DFT results

When 3C-SiC(001) contacted by Ta2B is calculated with r2SCAN, the interface energy E_int is 2.36 J m-2.